Nb2Mn3Ni in P63/mmc by r2SCAN+DMFT at 600 K with a fixed double counting (remark: with mostly assumed scattering) => electronic thermal conductivity κ_e in the paramagnetic state at 600 K from DMFT 18.4 W m-1 K-1
Fe3AlC in R-3m, rhombohedral by r2SCAN+DMFT at 600 K with a fixed double counting (remark: with mostly assumed scattering) => electronic thermal conductivity κ_e in the paramagnetic state at 600 K from DMFT 12.7 W m-1 K-1
NbV2S in Cmcm, orthorhombic by r2SCAN+DMFT at 600 K with a fixed double counting (remark: with mostly assumed scattering) => electronic thermal conductivity κ_e in the paramagnetic state at 600 K from DMFT 30.8 W m-1 K-1
Mn3Co4Ga in I4/mmm, tetragonal, j: 0.2, double counting: fixed, bands: r2scan, kelvin: 600 by r2SCAN+DMFT at 600 K with J = 0.2 eV and a fixed double counting (remark: with mostly assumed scattering) => electronic thermal conductivity κ_e in the paramagnetic state at 600 K from DMFT 24.2 W m-1 K-1
Tc7Ni9 in I4/mmm, tetragonal by r2SCAN+DMFT at 600 K with a fixed double counting (remark: with mostly assumed scattering) => electronic thermal conductivity κ_e in the paramagnetic state at 600 K from DMFT 48.9 W m-1 K-1
MnCo4Ga5 in P4/mmm, tetragonal, j: 0.2, double counting: fixed, bands: r2scan, kelvin: 600 by r2SCAN+DMFT at 600 K with J = 0.2 eV and a fixed double counting (remark: with mostly assumed scattering) => electronic thermal conductivity κ_e in the paramagnetic state at 600 K from DMFT 26.5 W m-1 K-1
CrTi4N5 in I4/mmm, tetragonal by r2SCAN+DMFT at 600 K (remark: with mostly assumed scattering) => electronic thermal conductivity κ_e in the paramagnetic state at 600 K from DMFT 35.3 W m-1 K-1, thermoelectric power factor S²σ of the paramagnetic phase at 600 K from DMFT 0.0 μW/(cm K²)
FeNi7 in Fm-3m, cubic, j: 0.2, double counting: fixed, bands: r2scan, kelvin: 600 by r2SCAN+DMFT at 600 K with J = 0.2 eV and a fixed double counting (remark: with mostly assumed scattering) => electronic thermal conductivity κ_e in the paramagnetic state at 600 K from DMFT 49.1 W m-1 K-1
HfCoGe in Pnma, orthorhombic by r2SCAN+DMFT at 600 K with a fixed double counting (remark: with mostly assumed scattering) => electronic thermal conductivity κ_e in the paramagnetic state at 600 K from DMFT 11.3 W m-1 K-1
Ni3Sn-type Ni3In by r2SCAN+DMFT at 600 K with a fixed double counting (remark: with mostly assumed scattering) => electronic thermal conductivity κ_e in the paramagnetic state at 600 K from DMFT 35.9 W m-1 K-1
Fe2Ga3Ge in Fd-3m, cubic by r2SCAN+DMFT at 600 K with a fixed double counting (remark: with mostly assumed scattering) => electronic thermal conductivity κ_e in the paramagnetic state at 600 K from DMFT 10.4 W m-1 K-1